Calculated properties

Within mBEEF, Ba2IrCu (R3m) is found to have a volume of 36 Å³/atom.
Cs2MnCl4Br2 (I4/mmm) was studied in PBEsol+U (remark: doubtful: the gap is so narrow that the bands may be inverted), where its hole mass (harmonic mean over directions) equals 1.369 m_e.
Within PET-OMat-S (machine-learned potential), Ga2AlNSb2 (Imm2) is found to have a formation energy of -0.1 eV/atom.
Within PBEsol, LiCu3TiTe4 (P-43m) is found to have a volume of 24 Å³/atom.
KTlS2 (I4/mcm) was studied in r2SCAN, where its static dielectric constant equals 11.
GaBP2 (Cm) was studied in r2SCAN+D3(BJ), where its formation energy equals -0.4 eV/atom.
Within PET-OMat-S+D3(BJ) (machine-learned potential), Sn7GeAs8Se8 (P2) (remark: without LO-TO splitting) is found to have a highest zone-center phonon of 276 cm-1.
TaNb5N10 (Cm) was studied in r2SCAN, where its volume equals 13 Å³/atom.
Within PBEsol, Ga3BP4 (R3m) is found to have an electron effective mass of 0.25 m_e.
Y4AsP2Se (P2/m) was studied in r2SCAN+D3(BJ) (remark: doubtful: it includes the strain energy of another functional's geometry), where its formation energy equals -2.0 eV/atom.
Within vdW-DF-cx, YZrSn2 (Pm) is found to have a density of states within about 0.4 eV of the Fermi level of 0.452 states/eV per atom.
Pb4Zr3O10 (I4/mmm) was studied in vdW-DF-C09, where its volume equals 15 Å³/atom.